Y$_7$Fe$_2$Te$_2$ (space group Imm2) | DFT (r2SCAN) | density of states at the Fermi energy: 0.34 per eV per atom
LaPtIn (space group P$\bar{6}$2m) | DFT (r2SCAN) | density of states at the Fermi energy: 0.79 per eV per atom
Ir$_2$Zn (space group C2/m) | DFT (r2SCAN) | density of states at the Fermi energy: 0.76 per eV per atom
Mn$_2$Pd$_2$Au$_3$ (space group C2/m) | DFT (r2SCAN) | density of states at the Fermi energy: 0.27 per eV per atom
ThHg$_2$Cd (space group Fm$\bar{3}$m) | DFT (r2SCAN) | density of states at the Fermi energy: 0.38 per eV per atom
CaAu$_2$Zn$_3$ (space group P6/mmm) | DFT (r2SCAN) | density of states at the Fermi energy: 0.37 per eV per atom
LaHgTc$_2$O$_8$ (space group P$\bar{3}$m1) | r2SCAN+rVV10 | density of states at the Fermi energy: 0.41 per eV per atom
LaNi4Cu (space group Cmmm) | DFT (r2SCAN) | density of states at the Fermi energy: 0.73 per eV per atom